Computed values

compound  space group  system  functional  remark  result
hexagonal CW  #187  beryllium replacing tungsten (Be_W)  DFT-r2SCAN  not checked against measurements; may not be converged with the cell's size  heat of solution of beryllium (references: bulk Be and bulk W) 4.70 eV
bare anatase TiO2(101)  -  ligand transfer O* + CCl4 → O-CCl3* + Cl*, which hands Cl to a top Ti atom (originally bonded to 5 O), 1.55 nm² cell  r2SCAN+rVV10  not checked against measurements  ΔE_ads before reaction (negative if bound) -0.60 eV; energy of reaction, separated reactants to product -1.72 eV
4H-CSi  -  arsenic–nitrogen complex (As_Si–N_i), 4H polytype, charge +1, C1 symmetry, local vibrational mode: the 4th highest of 4, in a phonon gap  DFT-r2SCAN  -  squared amplitude of the normalized mass-weighted eigenvector on a Si atom 1.72 Å from the defect N 0.16; squared amplitude of the normalized mass-weighted eigenvector on a Si atom 1.70 Å from the defect N 0.16; fractional contribution of the defect's nitrogen atom to the kinetic energy of the mode 0.15; squared amplitude of the normalized mass-weighted eigenvector on a C atom 1.35 Å from the defect N 0.14; kinetic energy fraction of the mode localized on a C atom near the defect 0.08
the gas-phase oxidative addition Rh(CH2CHCH2)(CO)2 + GeH4 → RhH(CH2CHCH2)(GeH3)(CO)2  -  -  PBE0-D3(BJ)//ωB97X-D3(BJ)  the same calculation in ωB97M-V missed its lab check on transition metals' reaction enthalpies; a species has a lower, rearranged form  enthalpy change of the reaction at 298 K -21.3 kJ/mol
monoclinic O2Zr  -  niobium–strontium complex (Nb_Zr–Sr_Zr), charge -2, spin 1/2, about C1 symmetry, nucleus: Zr with 7 O at 1.99 to 2.31 Å, 3.92 Å from the atom with the most spin  r2SCAN on HSE06 geometries  hardly checked against measurements for such a metal; the isotropic part lacks core polarization; in a test radical the isotropic part was over 25% off the all-electron value  b(⁹¹Zr) (axial hf coupling, A∥ = a + 2b) 0.96 MHz
isolated Al adatom at the A step of stepped Rh(111) (square microfacet)  -  -  transition-state theory on PBEsol  the same calculation in r2SCAN+rVV10 missed its lab check on barriers; the prefactor is assumed, and may be tenfold off  exchange rate per path for step descent at 25 °C 68000 s⁻¹; exchange rate per path for step descent at 100 °C 2.5e+06 s⁻¹; exchange rate per path for step descent at 250 °C 1.5e+08 s⁻¹; exchange rate per path for step descent at 400 °C 1.4e+09 s⁻¹
low-density a-InGaZnO4 (ρ = 4.75 g/cm³)  -  O atom (neighbours Ga at 1.84 Å (which has 4 O), In at 2.17 Å (6 O), In at 2.19 Å (3 O); 2.91 Å from the defect) at an O vacancy holding one H (charge 0; as H on metal; the missing O was bonded to 2 In and 1 Zn; nearest metals In at 2.1 Å, Zn at 2.2 Å, In at 2.4 Å, Ga at 3.1 Å and Ga at 3.8 Å)  LAK on r2SCAN geometries  a learned potential made the glass; it may ionize in a larger cell; this form is never the stable one in HSE06  N_s↑ − N_s↓ in the atom's PAW sphere 0.013 electrons; n_p↑ − n_p↓ within the atomic PAW sphere 0.045 electrons
bare m-HfO2(-111) surface with HBr added (0.8 per nm²)  -  recoil ejection of OH from the surface, single 7.527 eV recoil event, entire OH fragment knocked perpendicularly away from the surface, initially held by 2 O–Hf bonds with its O atom 1.11 Å lower than the highest atom, lateral cell area 1.31 nm², 0 K  r2SCAN molecular dynamics  -  potential energy gain after 69.89 fs 6.22 eV
(100)-oriented Si0.5Ge0.5 (2×1 surface reconstruction, termination of 1 Cl/dimer atom)  -  recoil ejection of GeCl from the surface, kick 50° from the outward normal at a random open azimuth to the group GeCl as a whole, which has 2 Ge-Ge and 1 Ge-Si bonds to the surface and whose Ge lies 2.05 Å below the highest atom, 1.22 nm² cell at 0 K, one trajectory after a recoil of 8.153 eV  r2SCAN molecular dynamics  -  potential energy gain after 216.6 fs 5.00 eV; potential energy gain after 254.24 fs 5.18 eV; potential energy gain after 293.99 fs 5.27 eV; potential energy gain after 345.49 fs 5.48 eV; potential energy gain after 405.11 fs 5.37 eV
Ge  -  carbon–nitrogen complex (C_Ge–N_Ge), at the measured lattice, charge 0, spin 1/2, about C3v symmetry, nucleus: Ge with 4 Ge at 2.44 to 2.50 Å, 3.88 Å from the atom with the most spin, mean of 6 alike  r2SCAN on HSE06 geometries  -  net unpaired spin inside the atomic Voronoi polyhedron 0.009 electrons
amorphous In-Ga-Zn-O (In:Ga:Zn = 2:1:2)  -  O atom (bonded to 2 In, 1 Ga and 1 Zn at 1.87 to 2.38 Å), defect-free quenched configuration #5  LAK on r2SCAN geometries  such values missed their lab check; a learned potential made the glass  ¹⁷O quadrupolar coupling constant C_Q 3.40 MHz
clean W(110)  -  Zn atom (bonded to 2 C, and to 4 W of the surface) of intact adsorbed ZnEt2, 0.88 nm⁻² coverage  RPBE ΔSCF on r2SCAN+rVV10 geometries  not checked against measurements; at best metastable, as a reacted form is lower  work-function-corrected Zn 2p3/2 core-level shift relative to Zn bonded to 2 C in gaseous ZnEt2 (adsorbate-free surface Φ added) -2.43 eV
amorphous In-Ga-O with In:Ga = 1:5  -  Ga atom (bonded to 4 O; to 5 O without the defect; 2.27 Å from the defect) at an O vacancy (charge +2; the missing O was bonded to 3 Ga; nearest metals Ga at 1.8 Å, Ga at 2.0 Å, Ga at 2.3 Å, Ga at 2.5 Å and Ga at 3.2 Å)  DFT-r2SCAN  such values missed their lab check; a learned potential made the glass; includes a lasting rearrangement of the glass  gallium-71 quadrupolar coupling C_Q 12.2 MHz; electric field gradient asymmetry parameter 0.42
SiH2I2 adsorbed on Ni/Si-terminated NiSi(111) precovered with 2.6 PF3 per nm²  -  1.16 nm² cell  r2SCAN+rVV10//rev-vdW-DF2  the same calculation in rev-vdW-DF2 missed its lab check on clean surfaces; it may split as it lands  chemisorption or physisorption energy (negative if bound) -0.51 eV
S in-diffusion at Si-terminated C54 TiSi2(111)  -  lattice labelled with a < b < c, θ = 1.5 S atoms nm⁻², penetration from the preferred surface site to the preferred site no more than 2.15 Å deep  r2SCAN+rVV10 + harmonic transition-state theory on rescaled rev-vdW-DF2 geometries and vibrations  not checked against measurements; the clean surface is partly reconstructed; the saddle leads to a state with a displaced host atom  decimal logarithm of the rate constant k in reciprocal seconds at 200 °C -27.2; decimal logarithm of the rate constant k in reciprocal seconds at 300 °C -20.2; decimal logarithm of the rate constant k in reciprocal seconds at 400 °C -15.4
amorphous In-Ga-Zn-O (In:Ga:Zn = 5:1:3)  -  Ga atom (bonded to 4 O; 3.93 Å from the defect) at interstitial H (charge -1; as H on metal; nearest metals Zn at 1.7 Å, In at 1.9 Å, Zn at 2.5 Å, Ga at 2.9 Å and In at 3.2 Å)  DFT-r2SCAN  not checked against measurements; a learned potential made the glass; usually not the lowest form at this charge; without the cell's charged background, about 0.2 eV higher per unit of positive charge; with the core hole its sign may differ  Ga 1s BE shift (initial state only) vs. mean Ga BE of the defect-free film 0.12 eV; initial-state Ga 1s core-level binding energy shift relative to the same atom in the defect-free structure -0.03 eV
a Si vacancy near the interface of Si3N4 on Si(111)  -  0.7 Å into the Si from interface 1, at a site bonded to 1 N + 3 Si  DFT-r2SCAN  one site in one model; a nearby site is lower; a lower state of another sort isn't counted; the defect moves or rebonds away from this site; includes a wider rearrangement of the stack; the same calculation in HSE06 missed its lab check  effective correlation energy U for defect charge q = +1 -0.03 eV; effective correlation energy U for defect charge q = 0 0.49 eV
the reaction IrF* → Ir* + F* on Ir(111) precovered with 23.3 B per nm²  -  1.03 nm² cell  harmonic transition-state theory on rev-vdW-DF2  this method missed its lab check on clean surfaces' barriers; the surface itself rearranges; the search may have missed a lower arrangement of the layer  log10(k_f/s⁻¹) at 200 °C 2.4; log10(k_f/s⁻¹) at 300 °C 4.1; log10(k_f/s⁻¹) at 400 °C 5.3; log₁₀(k_−1/s⁻¹), reverse step, per site with θ = 1 for each reacting adsorbate, T = 300 °C -4.1
parallel bilayer of GaSe-type AlSe on ZrS2 sliding from AbC AbbA to AbC BccB stacking  -  registry given bottom first, anions in caps, strained to a shared lattice constant a  r2SCAN+rVV10  not checked against measurements  lattice parameter 3.710 Å; in-plane strain ε_xx = ε_yy of the ZrS2 layer 0.90 %; biaxial strain of the GaSe-type AlSe layer -0.84 %; shift in the vacuum electrostatic potential step, Δ(V_above − V_below) -25.8 mV; half the magnitude of the change in 2D out-of-plane polarization on switching 0.114 pC/m; interlayer binding energy (in AbC AbbA stacking) 15.79 meV/Å²
cubic ordered AlSb0.75As0.25  #215  ruthenium replacing aluminum (Ru_Al), ordered alloy, under the most favorable growth conditions for the defect, Δμ_Ru = -1.3 eV and Δμ_Al = -0.48 eV relative to the elemental phases  r2SCAN+rVV10 with HSE06 band edges  not checked against measurements  defect formation energy at the valence band maximum (q = +1) 2.70 eV; defect formation energy at the valence band maximum (q = 0) 3.28 eV; defect formation energy at the valence band maximum (q = -1) 4.49 eV; defect formation energy at the valence band maximum (q = -2) 6.19 eV; defect formation enthalpy with the Fermi energy at midgap 3.28 eV
solution-phase reaction SiF3(CH2NH2) + H2O → CH3(NH2) + SiF3(OH) (solvent: water)  -  1 M undissociated species in pure water, implicit solvent only  PBE0-D3(BJ)/SMD//B3LYP-D4  checked against only a few measurements  ΔG_rxn at 25 °C -99.7 kJ/mol
*SiCl3N(C(CH3)(NCH3))(CH3) → *SiCl2N(C(CH3)(NCH3))(CH3) + *Cl on CoSi2(110) (Co/Si-term.)  -  -  harmonic transition-state theory on r2SCAN+rVV10//rev-vdW-DF2  the same calculation in rev-vdW-DF2 missed its lab check on barriers; a lower, chelated state may have been missed; the saddle is mainly another motion than the bond's breaking  log10(k_f/s⁻¹) at 200 °C 8.1; log10(k_f/s⁻¹) at 300 °C 8.6; log10(k_f/s⁻¹) at 400 °C 9.1
rhombohedral ordered PbZr0.5Ti0.5O3  #160  rhodium replacing titanium (Rh_Ti), best-case growth conditions for incorporation, μ_Rh = -0.62 eV and μ_Ti = -7.84 eV with the elemental standard states as zero  r2SCAN with HSE06 band edges  not checked against measurements  defect formation energy at the valence band maximum (q = +2) -0.79 eV; defect formation energy at the valence band maximum (q = +1) -0.16 eV; defect formation energy at the valence band maximum (q = 0) 0.78 eV; defect formation energy at the valence band maximum (q = -1) 2.03 eV; defect formation energy at the valence band maximum (q = -3) 8.90 eV; defect formation enthalpy with the Fermi energy at midgap 0.09 eV
bilayer of HfSSe (S-Hf-Se from the bottom) in AbC AbC stacking  -  site order: bottom to top, uppercase = anion  r2SCAN+rVV10  not checked against measurements  calculated VBM–CBM gap 1.1 eV